1. Ti (0001) (P63/mmc)/CaSb2O6 (11-20) (P-31m): r²SCAN+rVV10 with HSE06 band edges (remark: this method failed a lab check: a barrier's change between two metals on one substrate) φBn 0.316 eV, φBp 4.49 eV
2. Ta (110) (Im-3m)/Ba3TiS5 (001) (I4/mcm): r²SCAN+rVV10 with HSE06 band edges (remark: this method failed a lab check: a barrier's change between two metals on one substrate) φBn 0.486 eV, φBp 1.72 eV
3. ZrTe2 (0001) (P-3m1)/Cs2TeCl6 (110) (Fm-3m): r²SCAN+rVV10 with HSE06 band edges (remark: this method failed a lab check: a barrier's change between two metals on one substrate) φBn 1.27 eV, φBp 1.92 eV
4. Fm-3m Ag(111) on F-43m BeS(110): r²SCAN+rVV10 with HSE06 band edges (remark: this method failed a lab check: a barrier's change between two metals on one substrate) φBn 1.34 eV, φBp 2.74 eV